DFT results

AlN, vanadium dopant on an aluminum site, q = +2 | r2SCAN (remark: such values missed their lab check, which had only other elements) | Al 2p binding-energy shift from the defect-free crystal in the initial-state approximation (average of 6 atoms 3.1 Å from the defect center) 1.18 eV | Al 2p binding-energy shift from the defect-free crystal in the initial-state approximation (average of 4 atoms 3.2 Å from the defect center) 1.16 eV
alpha-Al2O3 (space group R-3c), interstitial Al, charge -1 | r2SCAN (remark: such values missed their lab check, which had only other elements) | Al 2p XPS binding energy shift from the pristine host (initial-state approximation, one atom 2.9 Å away from the defect center) -0.25 eV | Al 2p XPS binding energy shift from the pristine host (initial-state approximation, one atom 3.2 Å away from the defect center) -0.34 eV